{"formula": "gaseous SiMe2(NHMe)⁻", "case": "singlet, anion of: dimethyl(methylamido)silicon", "xc": "ωB97X-D3(BJ)", "shortest Si-C distance (center to ligand) [Å]": 1.946, "longest Si-C distance (center to ligand) [Å]": 1.957, "Si-N distance [Å]": 1.820, "C-Si-C angle [degrees]": 96, "smallest C-Si-N angle [degrees]": 99, "largest C-Si-N angle [degrees]": 102}
{"formula": "gaseous SiCpCl2⁻", "case": "singlet, anion of: dichloro(cyclopentadienyl)silicon", "xc": "ωB97X-D3(BJ)", "shortest Si-C distance (center to ligand) [Å]": 2.038, "longest Si-C distance (center to ligand) [Å]": 3.426, "Si-Cl distance (center to ligand) [Å]": 2.217, "Cl-Si-Cl angle [degrees]": 96, "Cl-Si-Cp angle [degrees]": 111}